{"formula": "amorphous InGaZnO4", "case": "O atom (bonded to 2 Ga and 1 Zn; 2.96 Å from the defect) at an O vacancy holding one H (charge -1; as H on metal; the missing O was bonded to 1 Ga and 2 Zn; nearest metals Zn at 1.9 Å, Ga at 2.0 Å, Zn at 2.1 Å, Ga at 2.6 Å and Zn at 2.9 Å)", "xc": "r2SCAN", "remark": "such values missed their lab check; a learned potential made the glass; metals trap two of the electrons, and in HSE06 such forms are almost never as stable as charge +1; includes a lasting rearrangement of the glass", "NQCC C_Q for ¹⁷O [MHz]": 4.97, "asymmetry η_Q of the quadrupole coupling tensor": 0.34}